First-principles data

potassium hafnium iridium oxide K2HfIrO6 (No. 225) by DFT-r2SCAN -> states at Fermi level with spin-orbit coupling 0.09 per eV per atom, cohesive energy with spin-orbit coupling 5.20 eV/atom